Calculated properties

Crystal  Space group  Theory  Shear modulus [GPa]  Young's modulus [GPa]  experiment
CsSc4Se6  Pmm2  r2SCAN  20  50  -
Ti4WC4N  P63/mmc, hexagonal  r2SCAN  216  522  -
ScWO4  Cmmm, orthorhombic  r2SCAN+U  102  264  -
Ba2PaAs3  C2/m, monoclinic  r2SCAN+rVV10  31  78  -
Mn2FeRh4Sn  Pmmn, orthorhombic  r2SCAN  91  237  -
ordered W0.5Mo0.5NiP2  Pmmn, orthorhombic  r2SCAN  119  299  -
KLaPd2  Pmmn  r2SCAN  13  31  -
NaSrZr2Zn6  R3m, rhombohedral  r2SCAN+rVV10  24  59  -
NaSr3SnSe3  I-43m  r2SCAN  22  54  -
Ru5Al8  I4/mmm  r2SCAN  121  301  -
Ta8SeS  P21/m  r2SCAN  47  125  -
CsCuSc2S4  P2/m, monoclinic  r2SCAN+rVV10  37  93  -
CuNi14CoTh16N32  I4/m, tetragonal  r2SCAN  92  237  -
GeO2  I4/m, tetragonal  r2SCAN  103  264  GeO2 (amorphous): shear modulus 18 GPa; GeO2 (amorphous, glass): Young's modulus 43.3 GPa
ordered Sn0.5Si0.5I4  P213, cubic  r2SCAN+rVV10  5  13  -
Al3Mo8N16  P2/m, monoclinic  r2SCAN  78  207  -